First-principles data

| formula | symmetry | method | compression modulus [GPa] |
|---|---|---|---|
| Ag2CuSbTe4 | I-42m | PBEsol | 51 |
| Y2ScNiZn2 | P2/m | r2SCAN | 76 |
| LaAuCuPt | Cmc2_1 | PET-MAD-S 1.6 (machine-learned potential) | 93 |
| ScPtNiGa | P6_3mc | MACE-MPA-0 (machine-learned potential) | 126 |